Crystal  Symmetry  Case  Method  Result
Sn2WMoSe8  Imm2  +2.4% uniaxial strain along [001], other dimensions held  PBEsol  density of states within about 0.4 eV of the Fermi level 0.258 states/eV per atom
monoclinic ZrNb3Si4  Pm, #6  at 2 GPa  PBE  density of states within about 0.2 eV of the Fermi level 0.500 states/eV per atom